Computed values

sigma-5 (210)[001] symmetric tilt grain boundary in fcc Ir with Zn impurity (solute on the most highly compressed Ir site, 0.83 nm² of boundary per solute atom) was studied in r2SCAN meta-GGA (remark: this method missed its lab check), where its segregation energy from a substitutional site in bulk Ir (negative if bound) equals -0.13 eV.